Calculated properties

Formula & System & Method & Remark & Δm*$_{opt}$/m*$_{opt}$ due to SOC (rigid-band undoped host, same electron count) [%] \\
\hline
α-Ga$_2$O$_3$:Nb (R-3c) with Nb_Ga on 3.12% of Ga sites, 1.3×10²¹ cm⁻³ & neutral dopants on a regular lattice, r2SCAN cell of the dopant-free crystal & r2SCAN meta-GGA & the same calculation in HSE06 missed its lab check; dopant states pin the Fermi level, so the carrier count is an estimate & 0.0 \\